Relaxed structures from a DFT study of these cases:
- an O vacancy with added 2 H near the interface of amorphous ZrO2 on amorphous SiO2
- an O vacancy near the interface of amorphous ZrO2 on amorphous SiO2

They can include metastable forms and reference structures, such as a clean host or a free molecule. Learned potentials proposed many of the starting structures, and made any amorphous part.

A periodic cell (H2O149Si35Zr40, charge +2), relaxed in r2SCAN:
226
Lattice="11 0 0 0 11 0 0 0 24.5741" pbc="T T T"
Zr 8.042 7.36 0.022
O 7.006 3.646 0.144
Si 7.975 2.319 0.193
Zr 3.223 10.732 0.246
O 0.672 8.633 0.436
O 1.179 3.253 0.529
Zr 4.314 7.567 0.867
O 7.018 1.196 0.953
O 9.297 2.753 1.063
Zr 10.622 4.652 1.113
O 6.233 7.995 1.247
Zr 10.73 10.261 1.246
O 1.523 0.245 1.313
O 8.729 5.75 1.271
O 8.986 8.651 1.436
Zr 7.231 10.019 1.522
O 3.924 0.817 1.892
O 3.297 9.192 1.98
O 9.044 0.103 2.06
Zr 2.214 2.127 2.062
O 0.539 5.98 2.336
O 4.166 3.296 2.428
O 3.408 6.636 2.45
Zr 5.655 1.896 2.648
Zr 7.806 4.954 2.905
O 0.225 1.656 3.032
O 7.372 2.955 2.981
O 0.204 9.095 2.981
O 5.794 10.731 2.973
Zr 9.25 1.893 3.137
O 9.759 4.157 3.198
Zr 1.708 7.684 3.246
O 1.702 3.659 3.372
O 7.554 9.159 3.396
O 5.881 5.406 3.521
Zr 9.352 8.287 3.524
Zr 3.853 4.96 3.604
Zr 3.707 10.437 3.578
O 2.618 1.08 4.029
O 8.24 6.568 4.094
Zr 0.282 5.073 4.349
O 8.228 0.594 4.487
O 5.431 1.639 4.633
O 2.168 6.007 4.627
O 10.923 7.17 4.609
O 2.787 8.749 4.596
Zr 6.696 10.15 4.939
Zr 1.087 2.072 4.987
O 9.915 2.387 5.286
O 3.792 3.802 5.333
O 4.665 10.24 5.383
O 7.421 4.346 5.486
Zr 6.561 6.209 5.496
O 6.166 8.213 5.531
O 9.205 9.02 5.495
O 0.257 0.196 5.566
O 4.486 6.264 5.606
O 1.18 3.911 5.839
O 10.023 5.283 6.017
Zr 9.248 0.411 6.22
Zr 4.372 2.081 6.251
Zr 4.209 8.318 6.261
Zr 9.958 7.351 6.467
Zr 8.883 3.693 6.566
Zr 2.733 5.181 6.581
O 2.292 1.497 6.72
O 7.356 10.657 6.836
O 8.027 6.727 7.039
Zr 1.253 10.619 7.198
O 0.387 8.546 7.27
O 8.414 1.868 7.397
O 5.813 2.851 7.484
O 2.79 9.399 7.461
O 1.018 5.857 7.72
O 3.33 6.853 7.737
O 4.687 0.645 7.834
O 3.343 3.741 7.964
O 10.38 10.934 8.024
O 5.084 8.731 8.104
Zr 6.717 0.999 8.334
O 0.349 3.046 8.319
O 5.799 5.723 8.25
O 8.892 4.287 8.609
Zr 1.637 7.666 8.642
Zr 2.097 2.373 8.942
Zr 7.786 6.139 8.993
O 2.044 0.334 9.059
Zr 4.022 10.229 9.139
Zr 5.181 3.925 9.214
Zr 10.987 4.763 9.247
O 9.822 6.724 9.184
Zr 4.794 7.21 9.52
O 6.133 10.5 9.696
O 8.499 0.953 9.888
O 6.372 2.362 9.902
O 6.86 7.644 9.884
O 3.138 8.412 9.855
O 0.521 9.003 9.999
Zr 10.373 10.699 9.988
O 3.834 2.495 10.16
O 6.909 4.752 10.334
O 1.109 6.335 10.282
O 3.943 5.515 10.39
Zr 8.149 3.198 10.52
O 1.468 3.751 10.608
H 8.068 0.674 10.743
O 9.122 9.255 10.822
O 0.091 1.201 10.966
O 9.957 4.069 10.99
Zr 10.462 7.55 11.006
Zr 7.069 9.351 11.062
O 5.068 8.514 11.389
O 3.961 10.871 11.383
O 8.808 6.609 11.777
Zr 2.379 5.429 11.854
Zr 4.028 1.932 12.025
O 7.43 0.029 12.145
Zr 0.142 2.806 12.109
Si 4.213 9.549 12.317
O 8.28 2.448 12.38
H 3.534 3.866 12.363
O 0.699 6.973 12.617
O 2.15 1.733 12.693
O 5.743 1.914 12.974
O 7.266 8.256 13.044
O 2.866 9.077 13.047
Si 7.271 1.351 13.075
O 0.987 4.324 13.347
Si 8.377 7.045 13.256
O 3.373 6.274 13.351
O 5.289 9.9 13.515
O 9.662 7.77 13.948
O 0.042 2.024 13.999
Si 1.482 1.33 14.15
O 7.723 5.923 14.194
Si 0.198 7.245 14.155
Si 6.239 8.8 14.248
O 1.266 10.756 14.239
Si 2.143 9.438 14.463
O 7.654 1.004 14.607
O 9.526 4.132 14.601
O 5.394 7.503 14.629
Si 4.307 6.278 14.663
Si 0.134 4.406 14.793
O 4.981 4.803 14.774
O 1.091 8.332 14.889
O 0.264 5.983 15.114
O 2.595 1.827 15.192
Si 8.28 4.885 15.328
O 7.223 9.487 15.315
O 3.229 9.618 15.622
O 7.112 3.885 15.842
Si 7.817 10.944 15.809
Si 5.503 3.959 16.068
O 3.57 6.523 16.096
O 4.875 2.471 16.191
O 0.576 3.713 16.167
O 9.348 10.93 16.345
Si 3.402 1.946 16.599
O 8.788 5.753 16.59
O 6.957 0.31 17.125
O 0.458 1.279 17.181
Si 3.491 9.963 17.178
O 3.372 0.548 17.376
O 4.96 4.715 17.405
Si 0.949 2.824 17.459
Si 4.32 6.208 17.512
O 5.016 9.631 17.487
O 2.559 2.932 17.564
Si 10.08 0.549 17.661
O 5.621 7.131 17.737
Si 8.968 5.719 18.192
O 2.574 9.095 18.171
Si 6.291 10.293 18.184
O 9.215 1.688 18.445
O 10.348 6.441 18.611
O 7.197 9.011 18.607
O 8.824 4.212 18.724
O 3.278 6.542 18.697
O 0.259 3.289 18.846
O 10.318 10.397 18.767
Si 6.625 7.524 18.933
O 7.835 6.511 18.974
Si 9.711 3 19.267
Si 2.676 7.935 19.304
O 5.955 0.113 19.528
O 1.224 7.675 19.872
Si 10.72 7.166 20.007
Si 9.822 10.079 20.283
O 5.94 7.369 20.388
O 9.833 8.47 20.414
O 3.601 8.44 20.552
O 8.346 10.643 20.627
Si 6.914 0.366 20.798
O 9.535 2.826 20.876
O 7.087 1.955 20.98
O 10.554 6.077 21.212
O 10.832 10.832 21.32
Si 4.693 7.57 21.384
Si 8.214 2.754 21.814
O 3.963 6.202 21.857
O 6.158 10.8 22.11
O 7.675 4.224 22.212
O 1.052 7.482 22.711
O 5.312 8.365 22.681
Si 0.354 0.301 22.766
O 0.933 1.834 22.761
Si 10.702 6.527 22.762
O 2.536 4.069 22.93
O 5.125 4.138 22.966
Si 3.817 5.095 23.051
O 1.65 10.261 23.117
O 8.427 1.972 23.241
O 9.428 7.384 23.235
Si 6.058 9.694 23.251
Si 6.618 4.557 23.401
Si 1.915 2.766 23.674
Si 1.537 8.654 23.671
O 6.715 6.097 23.805
O 10.846 5.329 23.852
O 10.355 0.015 23.983
O 7.476 9.366 23.978
O 3.106 8.63 24.086
O 3.032 1.76 24.308
O 3.822 5.912 24.445
O 5.214 10.241 24.547

A periodic cell (H2O149Si35Zr40), relaxed in r2SCAN:
226
Lattice="11 0 0 0 11 0 0 0 24.5741" pbc="T T T"
O 6.983 3.644 0.071
Zr 8.042 7.34 0.086
Si 7.955 2.333 0.187
Zr 3.262 10.771 0.245
O 1.184 3.267 0.533
O 0.681 8.702 0.474
Zr 4.305 7.584 0.89
O 7.015 1.218 0.957
O 9.272 2.765 1.061
Zr 10.578 4.633 1.162
O 6.227 7.98 1.223
O 1.57 0.279 1.279
Zr 10.758 10.344 1.321
O 8.674 5.769 1.395
O 8.997 8.674 1.431
Zr 7.23 10.046 1.522
O 3.958 0.857 1.888
O 3.345 9.233 1.971
O 9.006 0.1 2.067
Zr 2.223 2.143 2.079
O 0.538 5.956 2.323
O 4.15 3.34 2.502
O 3.424 6.662 2.471
Zr 5.643 1.933 2.744
O 0.169 1.57 2.965
O 7.354 2.998 3.021
O 0.21 9.125 2.989
O 5.823 10.757 2.992
Zr 9.213 1.897 3.146
Zr 7.825 5.016 3.138
O 9.774 4.127 3.226
Zr 1.696 7.689 3.275
O 1.601 3.59 3.385
O 7.51 9.085 3.359
Zr 9.346 8.287 3.5
Zr 3.737 10.454 3.578
Zr 3.91 5.024 3.703
O 5.905 5.441 3.692
O 2.552 1.036 3.974
O 8.38 6.597 4.249
Zr 0.307 5.063 4.359
O 8.163 0.592 4.464
O 2.165 5.999 4.619
O 10.968 7.197 4.571
O 2.749 8.778 4.598
O 5.282 1.65 4.677
Zr 1.061 2.037 4.974
Zr 6.727 10.04 4.959
O 9.912 2.353 5.265
O 4.715 10.133 5.329
O 3.761 3.814 5.364
O 9.185 9.076 5.439
O 0.203 0.157 5.486
O 7.543 4.364 5.542
O 6.186 8.11 5.596
O 4.404 6.254 5.655
O 1.17 3.881 5.833
Zr 6.5 6.129 5.862
O 10.08 5.302 6.035
Zr 9.208 0.39 6.187
Zr 4.194 8.303 6.279
Zr 4.316 2.122 6.389
Zr 9.952 7.358 6.394
Zr 9.01 3.66 6.632
O 2.228 1.427 6.704
Zr 2.713 5.138 6.667
O 7.368 10.614 6.836
O 8.122 6.794 7.089
Zr 1.212 10.522 7.088
O 0.376 8.498 7.259
O 8.383 1.859 7.372
O 2.774 9.357 7.439
O 5.76 2.801 7.593
O 4.72 0.511 7.704
O 1.024 5.872 7.746
O 3.347 6.836 7.797
O 10.328 10.856 7.946
O 3.217 3.679 8.006
O 5.909 5.889 8.012
O 5.07 8.773 8.098
O 0.219 3.12 8.215
Zr 6.681 0.998 8.331
O 8.857 4.28 8.63
Zr 1.657 7.671 8.67
O 1.828 0.161 8.99
Zr 1.853 2.235 9.026
Zr 7.77 6.114 9
Zr 3.957 10.324 9.162
Zr 10.971 4.792 9.261
O 9.812 6.679 9.259
Zr 4.95 3.764 9.486
Zr 4.834 7.27 9.464
O 6.131 10.496 9.704
O 3.713 1.994 9.848
O 8.581 0.953 9.878
O 6.906 7.653 9.882
O 3.174 8.454 9.859
Zr 10.475 10.718 9.897
O 6.364 2.238 10.029
O 0.541 8.978 10
O 6.823 4.731 10.263
O 3.924 5.578 10.347
O 1.121 6.356 10.308
Zr 8.093 3.195 10.508
O 0.248 1.388 10.621
O 1.488 3.78 10.552
H 8.16 0.669 10.728
O 9.176 9.301 10.807
O 9.945 4.069 10.978
Zr 10.451 7.564 11.015
Zr 7.102 9.373 11.042
O 3.953 10.812 11.345
O 5.13 8.471 11.401
Zr 2.439 5.416 11.799
Zr 4.189 2.052 11.872
O 8.821 6.625 11.855
Zr 0.146 2.798 12.065
O 7.479 0.007 12.17
H 3.505 3.864 12.346
Si 4.235 9.521 12.275
O 8.39 2.409 12.369
O 2.164 1.834 12.54
O 0.652 7.038 12.648
O 5.835 1.945 12.99
O 2.928 8.951 13.028
Si 7.335 1.35 13.069
O 7.281 8.278 13.071
O 0.923 4.325 13.323
Si 8.373 7.066 13.319
O 3.376 6.235 13.353
O 5.28 9.909 13.501
O 0.061 1.905 13.883
Si 1.576 1.351 13.98
O 9.628 7.766 14.082
O 1.453 10.768 14.109
O 7.693 5.941 14.246
Si 0.186 7.285 14.186
Si 6.22 8.814 14.234
Si 2.211 9.403 14.411
O 7.713 1 14.616
O 9.518 4.162 14.611
Si 4.315 6.273 14.649
O 5.385 7.508 14.621
Si 0.126 4.448 14.771
O 5.009 4.808 14.785
O 1.074 8.399 14.894
O 2.602 1.893 15.099
O 0.311 6.008 15.135
O 7.174 9.492 15.341
Si 8.277 4.899 15.354
O 3.277 9.538 15.603
Si 7.798 10.938 15.815
O 7.124 3.892 15.892
O 0.551 3.686 16.118
Si 5.509 3.957 16.075
O 3.572 6.512 16.086
O 4.878 2.472 16.186
O 9.316 10.879 16.393
Si 3.385 1.95 16.512
O 8.812 5.754 16.619
O 6.918 0.32 17.123
Si 3.47 9.949 17.147
O 0.439 1.26 17.164
O 3.334 0.538 17.267
Si 0.934 2.807 17.408
O 4.95 4.709 17.414
O 2.543 2.913 17.508
Si 4.329 6.211 17.495
O 4.973 9.631 17.564
Si 10.072 0.535 17.671
O 5.644 7.121 17.705
O 2.525 9.109 18.147
Si 8.977 5.723 18.22
Si 6.274 10.304 18.195
O 9.207 1.686 18.442
O 7.188 9.021 18.6
O 10.357 6.434 18.657
O 3.294 6.573 18.682
O 0.255 3.287 18.801
O 8.82 4.218 18.755
O 10.342 10.412 18.801
Si 6.621 7.531 18.918
O 7.843 6.531 18.985
Si 9.718 2.996 19.26
Si 2.673 7.958 19.288
O 5.961 0.123 19.544
O 1.242 7.662 19.894
Si 10.735 7.166 20.049
Si 9.838 10.09 20.312
O 5.914 7.365 20.359
O 9.858 8.481 20.437
O 3.607 8.486 20.518
O 8.35 10.633 20.627
Si 6.929 0.374 20.807
O 9.567 2.816 20.87
O 7.119 1.962 20.962
O 10.561 6.094 21.261
Si 4.68 7.603 21.366
O 10.822 10.856 21.357
Si 8.241 2.759 21.809
O 3.922 6.252 21.844
O 6.182 10.827 22.128
O 7.691 4.232 22.164
O 5.314 8.401 22.644
Si 0.359 0.327 22.803
O 0.941 1.859 22.766
Si 10.682 6.551 22.819
O 1.039 7.499 22.77
O 2.533 4.102 22.929
O 5.128 4.192 22.887
Si 3.814 5.132 23.035
O 1.655 10.282 23.117
O 8.441 1.981 23.233
Si 6.626 4.577 23.35
O 9.412 7.419 23.265
Si 6.081 9.699 23.254
Si 1.925 2.793 23.684
Si 1.535 8.69 23.709
O 6.75 6.112 23.752
O 10.788 5.34 23.893
O 10.372 0.055 24.026
O 7.488 9.356 23.979
O 3.112 8.653 24.091
O 3.066 1.791 24.275
O 3.843 5.932 24.434
O 5.243 10.252 24.547

A periodic cell (H2O149Si35Zr40, charge +1, net moment 1 μB), relaxed in r2SCAN:
226
Lattice="11 0 0 0 11 0 0 0 24.5741" pbc="T T T"
O 6.968 3.646 0.058
Zr 8.026 7.351 0.062
Si 7.941 2.333 0.154
Zr 3.247 10.754 0.222
O 0.673 8.682 0.459
O 1.164 3.268 0.559
O 7.008 1.22 0.944
Zr 4.308 7.578 0.863
O 9.259 2.766 1.034
Zr 10.531 4.632 1.092
O 6.222 7.989 1.23
O 1.569 0.255 1.286
Zr 10.745 10.319 1.3
O 8.657 5.755 1.352
O 8.991 8.674 1.431
Zr 7.232 10.051 1.508
O 3.956 0.852 1.875
O 3.33 9.215 1.952
O 9.005 0.104 2.053
Zr 2.224 2.113 2.059
O 0.519 5.923 2.3
O 4.128 3.339 2.512
O 3.426 6.663 2.46
Zr 5.636 1.945 2.751
O 0.178 1.566 2.946
O 7.348 2.999 3.016
O 0.216 9.117 2.982
O 5.821 10.798 3.001
Zr 9.214 1.899 3.131
Zr 7.818 5.021 3.09
O 9.756 4.113 3.187
Zr 1.715 7.701 3.266
O 7.513 9.109 3.362
O 1.603 3.553 3.502
Zr 9.351 8.307 3.525
Zr 3.725 10.432 3.551
Zr 3.93 5.045 3.682
O 5.912 5.453 3.696
O 2.555 1.012 3.941
O 8.394 6.583 4.202
Zr 0.264 5.075 4.277
O 8.212 0.6 4.462
O 2.164 5.991 4.596
O 10.987 7.19 4.563
O 2.771 8.769 4.589
O 5.335 1.742 4.733
Zr 1.056 1.974 4.94
Zr 6.721 10.095 4.927
O 9.971 2.353 5.265
O 4.708 10.18 5.311
O 3.778 3.897 5.395
O 0.29 0.123 5.476
O 9.252 9.077 5.457
O 7.515 4.379 5.609
O 4.41 6.363 5.627
O 6.218 8.18 5.622
O 1.22 3.927 5.822
Zr 6.535 6.18 5.854
O 10.121 5.232 5.982
Zr 9.281 0.349 6.184
Zr 4.242 8.388 6.313
Zr 4.418 2.216 6.45
Zr 10.07 7.336 6.423
Zr 2.77 5.322 6.629
O 2.288 1.541 6.677
Zr 8.982 3.644 6.697
O 7.357 10.646 6.792
O 8.185 6.861 7.032
Zr 1.268 10.605 7.149
O 0.419 8.574 7.245
O 8.469 1.811 7.354
O 2.798 9.411 7.473
O 4.743 0.591 7.682
O 1.005 5.958 7.659
O 5.851 2.852 7.847
O 3.378 6.91 7.819
O 3.303 3.8 7.941
O 10.454 10.97 7.944
O 5.92 5.944 7.964
O 0.255 3.23 8.084
O 5.107 8.87 8.152
Zr 6.802 0.862 8.357
O 8.876 4.432 8.594
Zr 1.637 7.714 8.69
Zr 1.969 2.398 8.852
O 2.014 0.371 9
Zr 7.834 6.292 8.971
O 9.878 6.78 9.219
Zr 3.944 10.38 9.197
Zr 10.897 4.806 9.272
Zr 5.006 3.984 9.414
O 8.24 10.661 9.432
Zr 4.862 7.371 9.522
H 7.895 2.06 9.675
O 6.943 7.828 9.82
O 3.7 2.325 9.932
O 3.154 8.505 9.876
Zr 10.193 10.596 9.935
O 5.839 10.878 9.879
O 0.478 8.98 9.952
O 6.746 5.003 10.179
O 3.917 5.608 10.322
O 1.137 6.327 10.275
O 1.393 3.737 10.486
O 10.81 1.242 10.776
O 5.851 2.845 10.897
Zr 7.868 3.484 10.903
Zr 7.207 9.63 10.927
O 9.882 4.015 11.007
Zr 10.468 7.561 11.089
O 9.288 9.204 11.228
O 5.155 8.649 11.299
O 3.831 10.89 11.489
O 8.771 6.458 11.676
Zr 2.359 5.43 11.833
Zr 4.208 1.954 11.907
Zr 0.157 2.731 12.022
H 3.56 3.862 12.151
O 7.386 0.027 12.302
Si 4.235 9.541 12.306
O 2.166 1.845 12.487
O 8.05 2.538 12.627
O 0.775 6.928 12.618
O 7.258 8.194 12.967
O 2.918 8.891 12.988
Si 8.328 6.962 13.137
Si 7.162 1.309 13.254
O 5.58 1.696 13.29
O 0.979 4.312 13.307
O 3.427 6.183 13.313
O 5.252 9.813 13.566
O 9.655 7.632 13.813
O 0.109 1.899 13.876
Si 1.639 1.402 13.979
O 7.714 5.827 14.102
Si 0.205 7.24 14.121
Si 6.266 8.72 14.193
O 1.684 10.833 14.189
Si 2.233 9.358 14.387
O 9.586 4.15 14.606
Si 4.356 6.196 14.629
O 5.458 7.397 14.614
O 7.678 0.967 14.748
Si 0.19 4.436 14.772
O 5.017 4.714 14.758
O 0.947 8.487 14.758
O 2.671 2.077 15.018
O 0.362 6.012 15.12
Si 8.304 4.875 15.293
O 7.237 9.393 15.298
O 3.278 9.272 15.599
O 7.161 3.873 15.862
Si 7.827 10.825 15.857
O 3.575 6.425 16.044
O 0.624 3.701 16.13
Si 5.547 3.906 16.071
O 4.942 2.413 16.228
O 9.362 10.791 16.391
Si 3.42 1.929 16.453
O 8.792 5.806 16.529
O 3.271 0.444 17.024
O 0.449 1.247 17.114
Si 3.458 9.859 17.087
O 6.98 0.184 17.184
Si 0.977 2.774 17.403
O 4.98 4.677 17.395
O 2.588 2.826 17.519
Si 4.3 6.155 17.476
Si 10.099 0.507 17.647
O 4.953 9.62 17.566
O 5.574 7.108 17.734
Si 8.971 5.727 18.134
O 2.508 9.078 18.13
Si 6.253 10.232 18.247
O 9.228 1.662 18.408
O 8.89 4.199 18.612
O 3.226 6.509 18.635
O 10.319 6.485 18.599
O 7.128 8.943 18.704
O 0.297 3.239 18.8
O 10.379 10.412 18.804
O 7.796 6.436 18.934
Si 6.576 7.439 18.949
Si 9.739 2.983 19.206
Si 2.655 7.914 19.252
O 5.926 0.098 19.565
O 1.226 7.654 19.884
Si 10.708 7.18 20.007
Si 9.833 10.1 20.299
O 5.902 7.209 20.399
O 9.838 8.491 20.429
O 3.627 8.434 20.461
O 8.347 10.661 20.601
Si 6.92 0.386 20.798
O 9.536 2.852 20.818
O 7.094 1.977 20.939
O 10.527 6.097 21.214
Si 4.663 7.564 21.36
O 10.81 10.858 21.359
Si 8.222 2.78 21.77
O 3.86 6.259 21.883
O 6.197 10.85 22.142
O 7.671 4.249 22.151
O 5.305 8.409 22.612
O 1.016 7.496 22.742
Si 0.344 0.326 22.799
O 0.921 1.86 22.783
Si 10.661 6.546 22.767
O 2.508 4.097 22.948
O 5.108 4.193 22.879
Si 3.79 5.121 23.05
O 1.645 10.282 23.12
O 8.433 1.999 23.2
O 9.397 7.406 23.249
Si 6.069 9.7 23.236
Si 6.606 4.582 23.336
Si 1.898 2.794 23.699
Si 1.521 8.676 23.688
O 10.773 5.323 23.836
O 6.72 6.117 23.758
O 10.358 0.05 24.025
O 7.474 9.356 23.975
O 3.1 8.638 24.069
O 3.034 1.798 24.312
O 3.835 5.904 24.461
O 5.225 10.237 24.538

A periodic cell (H2O149Si35Zr40, charge +2), relaxed in r2SCAN:
226
Lattice="11 0 0 0 11 0 0 0 24.5741" pbc="T T T"
Si 7.954 2.324 0.222
O 7.04 3.717 0.24
Zr 3.256 10.729 0.257
O 0.662 8.638 0.422
O 1.191 3.259 0.516
Zr 4.311 7.548 0.889
O 7.002 1.217 0.983
O 9.282 2.762 1.071
Zr 10.662 4.666 1.071
O 8.804 5.774 1.108
O 6.223 8.034 1.221
O 1.541 0.224 1.317
Zr 10.742 10.264 1.273
O 8.971 8.651 1.412
Zr 7.216 10.031 1.525
O 3.957 0.804 1.898
O 3.345 9.19 1.978
O 9.031 0.089 2.068
Zr 2.23 2.109 2.052
O 0.533 5.975 2.327
O 4.133 3.26 2.472
O 3.384 6.625 2.472
Zr 7.765 4.902 2.614
Zr 5.626 1.887 2.771
O 0.194 1.665 3
O 7.357 2.945 3.031
O 0.173 9.055 2.985
O 5.812 10.746 3.025
Zr 9.229 1.881 3.132
O 9.708 4.182 3.127
Zr 1.678 7.645 3.283
O 1.695 3.651 3.371
O 5.859 5.329 3.393
O 7.531 9.112 3.377
Zr 9.326 8.225 3.5
Zr 3.785 4.941 3.634
Zr 3.702 10.418 3.586
O 2.537 1.022 3.938
O 8.181 6.455 3.894
Zr 0.227 5.041 4.334
O 8.182 0.568 4.495
O 2.107 5.985 4.634
O 10.866 7.128 4.613
O 2.747 8.735 4.609
O 5.307 1.651 4.742
Zr 1.072 2.048 4.957
Zr 6.709 10.065 4.965
O 9.846 2.397 5.251
Zr 6.548 6.159 5.277
O 4.685 10.133 5.347
O 3.721 3.79 5.382
O 0.17 0.198 5.514
O 4.473 6.223 5.512
O 9.122 8.921 5.473
O 6.17 8.148 5.561
O 7.166 4.282 5.69
O 1.107 3.881 5.836
O 9.924 5.251 5.962
Zr 9.198 0.438 6.223
Zr 4.208 8.253 6.236
Zr 4.317 2.138 6.416
Zr 8.78 3.685 6.518
Zr 9.921 7.306 6.497
O 2.307 1.388 6.588
Zr 2.664 5.103 6.639
O 7.956 6.651 6.949
O 7.367 10.626 6.874
Zr 1.24 10.617 7.105
O 0.347 8.587 7.22
O 8.35 1.88 7.413
O 2.768 9.38 7.435
O 0.896 5.938 7.639
O 4.737 0.507 7.739
O 5.752 2.796 7.748
O 3.279 6.83 7.692
O 10.375 10.971 7.996
O 3.199 3.736 8.076
O 5.045 8.693 8.113
Zr 6.678 0.955 8.361
O 0.365 3.118 8.35
O 5.65 5.685 8.391
O 8.867 4.265 8.564
Zr 1.627 7.719 8.562
Zr 7.653 6.075 8.869
O 1.884 0.254 9.034
O 9.72 6.764 9.071
Zr 3.971 10.216 9.1
Zr 10.926 4.831 9.18
Zr 1.885 2.301 9.349
Zr 5.007 3.878 9.467
Zr 4.763 7.204 9.532
O 6.127 10.456 9.725
O 6.9 7.631 9.816
O 8.586 0.962 9.85
O 3.811 2.141 9.941
O 3.109 8.423 9.851
O 0.527 9.035 9.947
Zr 10.526 10.797 9.93
O 6.332 2.193 10.192
O 1.03 6.402 10.207
O 6.921 4.662 10.297
Zr 8.187 3.171 10.379
O 3.759 5.577 10.447
H 8.168 0.639 10.696
O 9.172 9.344 10.724
O 0.318 1.469 10.781
O 1.407 3.865 10.769
O 9.858 4.227 10.933
Zr 10.364 7.602 10.862
Zr 7.118 9.295 11.024
O 3.989 10.734 11.329
O 5.134 8.391 11.373
H 4.814 3.678 11.452
Zr 4.674 1.761 11.787
Zr 2.189 5.569 11.828
O 8.785 6.688 11.763
O 7.543 0.001 12.095
Zr 10.915 2.91 12.188
O 8.74 2.317 12.308
Si 4.241 9.418 12.258
O 0.623 7.051 12.55
O 2.91 2.117 12.64
O 7.242 8.24 13.046
O 2.957 8.778 12.982
Si 7.629 1.307 13.057
O 6.178 2.009 13.066
Si 8.347 7.033 13.255
O 0.942 4.368 13.373
O 3.348 6.069 13.371
O 5.275 9.861 13.478
O 0.459 1.776 13.708
Si 2.046 1.559 13.902
O 9.582 7.755 14.013
O 2.273 10.983 14.008
O 7.731 5.849 14.147
Si 0.167 7.435 14.086
Si 6.213 8.768 14.248
Si 2.322 9.437 14.339
O 8.051 0.894 14.555
O 9.661 4.204 14.598
O 5.371 7.448 14.596
O 0.876 8.785 14.566
Si 4.318 6.178 14.656
O 5.062 4.739 14.803
Si 0.24 4.624 14.865
O 0.439 6.214 15.091
O 2.65 2.293 15.186
Si 8.334 4.869 15.308
O 7.217 9.467 15.3
O 3.223 9.223 15.642
Si 7.954 10.866 15.795
O 7.207 3.842 15.856
Si 5.594 3.937 16.119
O 3.562 6.401 16.082
O 0.651 3.899 16.229
O 4.951 2.464 16.348
O 9.442 10.788 16.431
O 8.859 5.759 16.542
Si 3.411 2.015 16.581
O 7.059 0.354 17.047
O 3.195 0.487 17.009
O 0.427 1.387 17.119
Si 3.49 9.915 17.08
O 5.101 4.773 17.435
O 5.044 9.809 17.38
Si 0.972 2.894 17.471
Si 4.323 6.205 17.509
Si 10.132 0.577 17.681
O 2.581 2.893 17.666
O 5.518 7.269 17.725
Si 6.327 10.391 18.115
Si 8.96 5.746 18.158
O 2.666 9.12 18.204
O 9.222 1.707 18.441
O 10.321 6.486 18.593
O 7.172 9.077 18.572
O 8.813 4.248 18.718
O 3.256 6.513 18.686
O 7.773 6.548 18.832
O 10.449 10.484 18.826
O 0.248 3.334 18.853
Si 6.59 7.593 18.886
Si 9.7 3.03 19.265
Si 2.698 7.928 19.302
O 5.999 0.229 19.448
O 1.22 7.721 19.823
Si 10.722 7.208 19.981
Si 9.854 10.121 20.293
O 5.971 7.398 20.367
O 9.825 8.507 20.383
O 3.607 8.397 20.571
O 8.372 10.709 20.573
Si 6.932 0.417 20.751
O 9.514 2.866 20.877
O 7.075 2.002 20.993
O 10.586 6.107 21.176
Si 4.731 7.558 21.385
O 10.832 10.827 21.379
Si 8.203 2.79 21.832
O 4.044 6.169 21.862
O 6.164 10.785 22.025
O 7.688 4.26 22.269
Si 10.749 6.542 22.729
O 1.084 7.516 22.681
O 5.339 8.373 22.672
Si 0.373 0.313 22.806
O 0.954 1.842 22.76
O 2.57 4.055 22.912
O 5.153 4.115 23.037
Si 3.845 5.08 23.064
O 1.674 10.276 23.139
O 9.458 7.389 23.183
Si 6.072 9.724 23.21
O 8.378 1.997 23.259
Si 6.631 4.59 23.459
Si 1.938 2.768 23.673
Si 1.555 8.666 23.677
O 10.923 5.344 23.806
O 6.689 6.133 23.843
O 7.492 9.414 23.944
O 10.372 0.052 24.023
O 3.122 8.625 24.102
O 3.043 1.764 24.329
O 3.805 5.902 24.453
Zr 8.068 7.425 24.527
O 5.236 10.3 24.492
